[MACE-MPA-0 (machine-learned potential)] La2Pd4Zn3Hg in C222, no. 21: bulk modulus B_0 = 76 GPa
[EAM (force field)] Co6PdPt3Ni6 in Fmm2: bulk modulus B_0 = 194 GPa
[PET-OMat-S (machine-learned potential)] TaTi3P4 in C2, no. 5: bulk modulus B_0 = 143 GPa
[DFT (r2SCAN)] Zr2Au2In in P4_2/mnm, no. 136: bulk modulus B_0 = 136 GPa
[DFT (PBEsol)] FeCo2Ni5 in Cmmm: bulk modulus B_0 = 231 GPa
[DFT (PBEsol)] CdHg2Se3 in Cc, no. 9: bulk modulus B_0 = 52 GPa
[SevenNet-0 (machine-learned potential)] BaSeAs2O8 in C2/m, no. 12: bulk modulus B_0 = 29 GPa
[MEAM (force field)] MnCoFe3Ni3 in I4mm, no. 107: bulk modulus B_0 = 181 GPa
[rVV10] Al2S2Se in C2/m, no. 12: bulk modulus B_0 = 32 GPa
[DFT (r2SCAN)] CuCoS2 in P2_1/m, no. 11: bulk modulus B_0 = 110 GPa
[DFT (r2SCAN)] Ba2Sr4N3H3 in C2/m: bulk modulus B_0 = 38 GPa
[DFT (r2SCAN)] CoNiSnSb in Pmma, no. 51: bulk modulus B_0 = 134 GPa
[PET-MAD-S 1.6 (machine-learned potential)] Li2BaSiTe4 in I-42m, no. 121: bulk modulus B_0 = 28 GPa
[PET-OMAD-S (machine-learned potential)] MgCd3S3Se in Cm, no. 8: bulk modulus B_0 = 57 GPa
[DFT (PBEsol)] ordered Zn0.75Cd0.25O2 in R-3, no. 148: bulk modulus B_0 = 148 GPa
[SevenNet-0 (machine-learned potential)] Co7IrGe8 in R3, no. 146: bulk modulus B_0 = 140 GPa
[DFT (PBEsol)] Hf3TaNb2C6 in C2/m: bulk modulus B_0 = 290 GPa
[DFT (PBEsol)] WPt2Cu in P4/mmm, no. 123: bulk modulus B_0 = 260 GPa
[PET-OMAD-S (machine-learned potential)] BaSrNiSbO6 in F-43m, no. 216: bulk modulus B_0 = 150 GPa
[SevenNet-l3i5 (machine-learned potential)] LiBaBiI5Cl in P1, no. 1: bulk modulus B_0 = 12 GPa
[DFT (r2SCAN)] Rb2MgI4 in I4/mmm, no. 139: bulk modulus B_0 = 14 GPa
[SevenNet-0 (machine-learned potential)] ScZr3Cu4 in P4/mmm, no. 123: bulk modulus B_0 = 111 GPa
[PET-OMAD-S (machine-learned potential)] MgYGe in I4/mmm, no. 139: bulk modulus B_0 = 66 GPa
[DFT (PBEsol)] YTaN2O in Pnma, no. 62: bulk modulus B_0 = 233 GPa
[rVV10] In2SiS3 in P-1, no. 2: bulk modulus B_0 = 20 GPa
[DFT (PBEsol)] KCrTe2 in R-3m, no. 166: bulk modulus B_0 = 37 GPa
[DFT (PBEsol)] yttrium monosilicide in Cmcm, no. 63: bulk modulus B_0 = 92 GPa
[DFT (PBEsol)] LaYSc2O6 in Pmn2_1, no. 31: bulk modulus B_0 = 171 GPa
[DFT (PBEsol)] NaNi2In2 in P-1, no. 2: bulk modulus B_0 = 59 GPa
[hybrid DFT (HSE06)] Cs3TlGa2O6 in C2/m, no. 12: bulk modulus B_0 = 101 GPa
[DFT (r2SCAN)] LiCdInTe2Se in P1, no. 1: bulk modulus B_0 = 31 GPa
[PET-OMat-S (machine-learned potential)] Mg2Pd2Ag9Au3 in Amm2, no. 38: bulk modulus B_0 = 99 GPa